First-principles data

## monoclinic La2ScInO6 (010) surface (space group P21/c), film thickness 8.5 Å
HSE06 results
ionization energy: 6.48 eV

## rhombohedral AlSiTe (space group R-3m), 2D sheet, 1L
r²SCAN+rVV10 results
ionization energy: 5.12 eV

## orthorhombic PtNi5Al6 (space group Cmmm), neutral carbon interstitial defect (C_i), calculated in a cell of 36 atoms
HISS results
density of states within about 0.4 eV of the Fermi level: 0.241 states/eV per atom

## cubic VRh3 (space group Pm-3m), vanadium-site indium (In_V), substitution level 1/8
TM results
density of states within about 0.4 eV of the Fermi level: 0.749 states/eV per atom

## monoclinic AgSeF5 (space group Cc), neutral antisite selenium on the silver sublattice (SeAg), calculated in a cell of 28 atoms
PBEsol results
net spin moment of the cell: 3 μB
largest spin moment on one atom: 1.895 μB

## orthorhombic HfSiC2 (space group Pmc21)
HSE06 results
calculated band gap: 1.02 eV

## dittmarite-type KH2MnPO5 (100) surface, film thickness 11.3 Å
PBEsol+U results
remark: not the ground state; doubtful: it includes the strain energy of another functional's geometry
surface energy: 0.49 J/m2

## LaYZnAl (space group F-43m), neutral La vacancy, 32-atom cell
sX-LDA results
density of states within about 0.4 eV of the Fermi level: 0.713 states/eV per atom

## tetragonal Zr2TaNbNi4Ge8 (space group I4mm)
r²SCAN results
volume: 15.4 Å³/atom

## Au4Ag7 (space group P-6m2), neutral Au vacancy (11-fold site), 33-atom cell, Au-rich
HSE06 results
remark: doubtful: it includes the strain energy of another functional's geometry
defect formation energy: 0.52 eV

## tetragonal Ti4NbAl11 (space group P4mm), niobium-site hafnium (HfNb), substitution level 1/4
r²SCAN results
substitution energy: 0.26 eV

## tetragonal BaAg2GaGe (space group P4/nmm), neutral gallium vacancy (VGa), calculated in a cell of 30 atoms
PBEsol results
density of states within about 0.4 eV of the Fermi level: 0.563 states/eV per atom